Calculated properties

According to TM, ZrNi2In (Fm-3m) (on the lattice of TiNi2In) has a magnetic moment of 0.00 μB/atom.